formula & symmetry & system & theory & remark & result \\
\hline
FeCoSn$_4$ & I422 & neutral Sn-site vacancy, 24 atoms/cell & BEEF-vdW & doubtful & cell spin magnetic moment 10.33 μB \\
Mn$_2$PAs & Pmn2$_1$ & - & PBEsol & without LO-TO splitting & highest Γ-point phonon frequency 408 cm⁻¹ \\
Na$_2$SO$_3$ & P-3 & neutral native O interstitial, 36-atom supercell, elemental reference states & HSE06 & doubtful: it includes the strain energy of another functional's geometry & E$_f$ -2.5 eV \\
double perovskite MgLa$_2$PtO$_6$ & - & Ca-on-Mg substitution, sublattice concentration 1/4 & r2SCAN+D3(BJ) & - & energy of substitution 0.2 eV \\